{"formula": "TaMoAs2", "sg": "#164", "case": "(10-10) slab, 5.7 Å film", "xc": "DFT-PBEsol", "work function [eV]": 4.63}
{"formula": "NbIr", "sg": "#51", "case": "(001) slab, 14.5 Å film", "xc": "HISS", "work function [eV]": 4.51}
{"formula": "TiIn", "sg": "Pmma", "case": "(110) surface, 10.2 Å film", "xc": "HSEsol", "work function [eV]": 3.98}
{"formula": "ZrTaRu", "sg": "#107", "case": "(100) slab, 11.1 Å film", "xc": "DFT-PBEsol", "work function [eV]": 4.01}
{"formula": "TiTaMoRh", "sg": "#216", "case": "(110) slab, 8.8 Å film", "xc": "HSEsol+SOC", "work function [eV]": 4.66}
{"formula": "Nb3Au2", "sg": "#139", "case": "(110) slab, 9.5 Å film", "xc": "vdW-DF2", "work function [eV]": 4.92}
{"formula": "Ti6Ru5Ir", "sg": "#71", "case": "(001) slab, 6.5 Å film", "xc": "HISS", "work function [eV]": 4.60}
{"formula": "Co2Ga2Ge", "sg": "#164", "case": "(10-10) slab, 13.7 Å film", "xc": "DFT-r2SCAN", "work function [eV]": 4.60}
{"formula": "ScVB4", "sg": "#191", "case": "(11-20) slab, 4.5 Å film", "xc": "DFT-HSE06", "work function [eV]": 4.62}
{"formula": "YPtAl", "sg": "Pnma", "case": "(010) surface, 8.7 Å film", "xc": "vdW-DF2", "work function [eV]": 4.20}
{"formula": "Hf2ZnC", "sg": "#194", "case": "(10-10) slab, 8.4 Å film", "xc": "DFT-PBEsol", "work function [eV]": 3.85}
{"formula": "Ca3Zn2As4", "sg": "#12", "case": "(010) slab, 6.2 Å film", "xc": "DFT-r2SCAN", "work function [eV]": 3.51}
{"formula": "nickel diselenide", "sg": "#164", "case": "sheet, 3 layers", "xc": "HSE06+D3(BJ)", "remark": "doubtful: this k-mesh is coarse for a metal", "work function [eV]": 5.08}
{"formula": "MnFe", "sg": "#187", "case": "(11-20) slab, 8.5 Å film", "xc": "N12", "remark": "doubtful", "work function [eV]": 3.74}
{"formula": "NbNi2", "sg": "#63", "case": "(001) slab, 11.0 Å film", "xc": "DFT-HSE06", "work function [eV]": 4.60}
{"formula": "Ta2Mo", "sg": "#139", "case": "(110) slab, 9.1 Å film", "xc": "rMS-RPBEl", "work function [eV]": 4.53}